Calculated properties

| compound | method | remark | log10 of an upper bound on the rate constant in s⁻¹ (300 °C, in 100 Pa of N2) |
|---|---|---|---|
| gas-phase reaction Al(CH3CH(CH2)CH3)Cl2 → AlCl2 + CH3CH(CH2)CH3 | a collision-limit estimate on ωB97M(2)//PBE0-D3(BJ) with Lindemann falloff | not checked against measurements | -11.4 |
| the gas-phase reaction CH3CH(CH3)NCH2 → CH3CHCH3 + CH2N | a collision-limit estimate on r2SCAN-D4//PBE0-D3(BJ) with Lindemann falloff | not checked against measurements | -4.8 |
| gas-phase reaction BHI2 → BHI + I | a collision-limit estimate on ωB97M(2)//PBE0-D3(BJ) with Lindemann falloff | not checked against measurements | -19.2 |
| the gas-phase reaction cyclo[CH(CH3)CH2CH2CH2CH2CH2] → cyclo[C(CH3)CH2CH2CH2CH2CH2] + H | a collision-limit estimate on PBE0-D3(BJ) with Lindemann falloff | not checked against measurements | -17.6 |
| gas-phase reaction IrI3 → IrI2 + I | a collision-limit estimate on PBE0-D3(BJ) with Lindemann falloff | not checked against measurements; a ground state's spin is unsure; spin-orbit coupling is treated only roughly | -3.2 |
| the gas-phase reaction RhI3 → RhI2 + I | a collision-limit estimate on ωB97M(2)//PBE0-D3(BJ) with Lindemann falloff | not checked against measurements; a ground state's spin is unsure; the products need a change of spin | -5.2 |
| gas-phase reaction CH2CCH2 → CH2CCH + H | a collision-limit estimate on ωB97M-V//PBE0-D3(BJ) with Lindemann falloff | not checked against measurements | -18.3 |
| the gas-phase reaction CH3CHCHN(CH3)CH3 → CH3N(CH3)CHCHCH2 + H | a collision-limit estimate on PBE0-D3(BJ) with Lindemann falloff | not checked against measurements | -13.7 |